crystal & symmetry & theory & result \\
\hline
melilite-type Eu₂P₃N₇ & - & r2SCAN & unscreened plasma frequency 0.49 eV; vF,rms 0.98 ×10⁵ m/s; bulk resistivity × electron mean free path 231 ×10⁻¹⁶ Ω m²; ωp,min 0.44 eV; largest intraband plasma frequency 0.58 eV; resistivity–mean free path product along the best axis 190 ×10⁻¹⁶ Ω m² \\
orthorhombic YCoSi₂ & Cmcm & r2SCAN & unscreened plasma frequency 4.66 eV; vF,rms 5.53 ×10⁵ m/s; bulk resistivity × electron mean free path 12.9 ×10⁻¹⁶ Ω m²; ωp,min 2.76 eV; largest intraband plasma frequency 5.74 eV; resistivity–mean free path product along the best axis 8.68 ×10⁻¹⁶ Ω m² \\
triclinic Pd₂Pt₅P₂ & P-1 & r2SCAN & unscreened plasma frequency 4.27 eV; vF,rms 4.75 ×10⁵ m/s; bulk resistivity × electron mean free path 13.5 ×10⁻¹⁶ Ω m²; ωp,min 3.81 eV; largest intraband plasma frequency 4.93 eV; resistivity–mean free path product along the best axis 10.8 ×10⁻¹⁶ Ω m² \\
tetragonal MnRh₂Zn & P4/mmm & r2SCAN & unscreened plasma frequency 3.71 eV; vF,rms 3.43 ×10⁵ m/s; bulk resistivity × electron mean free path 13.6 ×10⁻¹⁶ Ω m²; ωp,min 3.37 eV; largest intraband plasma frequency 3.87 eV; resistivity–mean free path product along the best axis 12.8 ×10⁻¹⁶ Ω m² \\
monoclinic Sr₅YTe₆ & C2/m & r2SCAN+rVV10 & unscreened plasma frequency 2.36 eV; vF,rms 5.51 ×10⁵ m/s; bulk resistivity × electron mean free path 49.9 ×10⁻¹⁶ Ω m²; ωp,min 2.24 eV; largest intraband plasma frequency 2.58 eV; resistivity–mean free path product along the best axis 41.9 ×10⁻¹⁶ Ω m² \\
CuTi2Se4 & Fd-3m & r2SCAN & unscreened plasma frequency 1.90 eV; vF,rms 2.47 ×10⁵ m/s; bulk resistivity × electron mean free path 35.1 ×10⁻¹⁶ Ω m²; degree of transport spin polarisation 85 % \\
tetragonal SrPdPtGa₂ & P4/nmm & r2SCAN & unscreened plasma frequency 4.88 eV; vF,rms 5.79 ×10⁵ m/s; bulk resistivity × electron mean free path 12.7 ×10⁻¹⁶ Ω m²; ωp,min 3.41 eV; largest intraband plasma frequency 5.46 eV; resistivity–mean free path product along the best axis 9.84 ×10⁻¹⁶ Ω m² \\
hexagonal Zr₃C₂As & P6₃/mmc & r2SCAN & unscreened plasma frequency 4.13 eV; vF,rms 5.54 ×10⁵ m/s; bulk resistivity × electron mean free path 16.5 ×10⁻¹⁶ Ω m²; ωp,min 2.30 eV; largest intraband plasma frequency 4.79 eV; resistivity–mean free path product along the best axis 12.3 ×10⁻¹⁶ Ω m² \\
L21 Ru₂TiGa & - & r2SCAN & unscreened plasma frequency 4.65 eV; vF,rms 3.80 ×10⁵ m/s; bulk resistivity × electron mean free path 9.06 ×10⁻¹⁶ Ω m² \\
rhombohedral Y₃Co₈Al & R3m & r2SCAN & unscreened plasma frequency 2.62 eV; vF,rms 1.96 ×10⁵ m/s; bulk resistivity × electron mean free path 16.8 ×10⁻¹⁶ Ω m²; ωp,min 2.57 eV; largest intraband plasma frequency 2.71 eV; resistivity–mean free path product along the best axis 16.3 ×10⁻¹⁶ Ω m² \\
La2AgSi3 & Fmmm & r2SCAN & unscreened plasma frequency 2.32 eV; vF,rms 4.29 ×10⁵ m/s; bulk resistivity × electron mean free path 41.5 ×10⁻¹⁶ Ω m²; ωp,min 2.19 eV; largest intraband plasma frequency 2.49 eV; resistivity–mean free path product along the best axis 37.2 ×10⁻¹⁶ Ω m² \\
tetragonal CaLa₂Pd₄Sb₃ & P-4m2 & r2SCAN & unscreened plasma frequency 2.56 eV; vF,rms 4.21 ×10⁵ m/s; bulk resistivity × electron mean free path 33.6 ×10⁻¹⁶ Ω m²; ωp,min 2.18 eV; largest intraband plasma frequency 2.73 eV; resistivity–mean free path product along the best axis 27.8 ×10⁻¹⁶ Ω m² \\
Cu2GeTe3 & P1 & r2SCAN+rVV10 & unscreened plasma frequency 1.17 eV; vF,rms 2.68 ×10⁵ m/s; bulk resistivity × electron mean free path 102 ×10⁻¹⁶ Ω m²; ωp,min 1.04 eV; largest intraband plasma frequency 1.27 eV; resistivity–mean free path product along the best axis 88.2 ×10⁻¹⁶ Ω m² \\
orthorhombic CuAu₆In & Amm2 & r2SCAN & unscreened plasma frequency 7.07 eV; vF,rms 10.9 ×10⁵ m/s; bulk resistivity × electron mean free path 11.1 ×10⁻¹⁶ Ω m²; ωp,min 6.86 eV; largest intraband plasma frequency 7.24 eV; resistivity–mean free path product along the best axis 10.9 ×10⁻¹⁶ Ω m² \\
tetragonal La₃ZnAl₂ & P4/mmm & r2SCAN & unscreened plasma frequency 3.18 eV; vF,rms 3.92 ×10⁵ m/s; bulk resistivity × electron mean free path 22.6 ×10⁻¹⁶ Ω m²; ωp,min 3.08 eV; largest intraband plasma frequency 3.38 eV; resistivity–mean free path product along the best axis 19.8 ×10⁻¹⁶ Ω m² \\
hexagonal UNiAl & P-62m & r2SCAN & unscreened plasma frequency 1.63 eV; vF,rms 1.91 ×10⁵ m/s; bulk resistivity × electron mean free path 37.5 ×10⁻¹⁶ Ω m²; ωp,min 1.30 eV; largest intraband plasma frequency 2.15 eV; resistivity–mean free path product along the best axis 20.0 ×10⁻¹⁶ Ω m² \\
hexagonal SnNbSe₂ & P-6m2 & r2SCAN & unscreened plasma frequency 3.74 eV; vF,rms 6.52 ×10⁵ m/s; bulk resistivity × electron mean free path 27.6 ×10⁻¹⁶ Ω m²; ωp,min 1.96 eV; largest intraband plasma frequency 4.36 eV; resistivity–mean free path product along the best axis 21.2 ×10⁻¹⁶ Ω m² \\
tetragonal HfPd₂Zn & I4/mmm & r2SCAN & unscreened plasma frequency 2.47 eV; vF,rms 3.88 ×10⁵ m/s; bulk resistivity × electron mean free path 38.4 ×10⁻¹⁶ Ω m²; ωp,min 2.30 eV; largest intraband plasma frequency 2.55 eV; resistivity–mean free path product along the best axis 31.7 ×10⁻¹⁶ Ω m² \\
cubic NbFe₂ & Fd-3m & r2SCAN & unscreened plasma frequency 4.19 eV; vF,rms 2.91 ×10⁵ m/s; bulk resistivity × electron mean free path 8.81 ×10⁻¹⁶ Ω m²; degree of transport spin polarisation 19 % \\
monoclinic Zr₃ZnIn & P2₁/m & r2SCAN & unscreened plasma frequency 2.20 eV; vF,rms 2.70 ×10⁵ m/s; bulk resistivity × electron mean free path 30.0 ×10⁻¹⁶ Ω m²; ωp,min 1.74 eV; largest intraband plasma frequency 2.52 eV; resistivity–mean free path product along the best axis 23.0 ×10⁻¹⁶ Ω m² \\
orthorhombic TiPtCu & Cmcm & r2SCAN & unscreened plasma frequency 4.01 eV; vF,rms 3.77 ×10⁵ m/s; bulk resistivity × electron mean free path 12.7 ×10⁻¹⁶ Ω m²; ωp,min 2.47 eV; largest intraband plasma frequency 5.31 eV; resistivity–mean free path product along the best axis 7.59 ×10⁻¹⁶ Ω m² \\
cubic ZrRhZnAl & F-43m & r2SCAN & unscreened plasma frequency 1.37 eV; vF,rms 1.98 ×10⁵ m/s; bulk resistivity × electron mean free path 58.0 ×10⁻¹⁶ Ω m² \\
tetragonal MnNiPtZn & I-4m2 & r2SCAN & unscreened plasma frequency 3.37 eV; vF,rms 5.54 ×10⁵ m/s; bulk resistivity × electron mean free path 25.3 ×10⁻¹⁶ Ω m²; ωp,min 3.18 eV; largest intraband plasma frequency 3.72 eV; resistivity–mean free path product along the best axis 21.1 ×10⁻¹⁶ Ω m² \\
orthorhombic ordered SrIn₀.₅Ga₁.₅ & Fmmm & r2SCAN & unscreened plasma frequency 3.56 eV; vF,rms 5.62 ×10⁵ m/s; bulk resistivity × electron mean free path 23.4 ×10⁻¹⁶ Ω m²; ωp,min 2.79 eV; largest intraband plasma frequency 3.90 eV; resistivity–mean free path product along the best axis 20.0 ×10⁻¹⁶ Ω m² \\